Formula	Space group	Case	Functional	Result
ZnWSe$_4$	C2/c, monoclinic	-	optB88-vdW	computed E$_{gap}$ 0.00 eV
Cd2Hg2ZnS5	R3m	-1.5% biaxial strain in the (0001) plane	r2SCAN+D4	mean atomic volume 23.7 Å³ per atom
VTaP2	Pmc21	-	PBEsol	computed E$_{gap}$ 0.00 eV
BiAlO$_3$	Cm, monoclinic	-	HSE06	mean atomic volume 11.9 Å³ per atom